According to EV93, the (100) surface of YAg2GaAl (P4/nmm) (8.3 Å film) has a density of states within about 0.2 eV of the Fermi level of 0.686 states/eV per atom.
At the r2SCAN level, the (100) face of Co3Pt4Ni (I4/mmm) (3.8 Å film) shows a surface energy of 2.20 J/m2.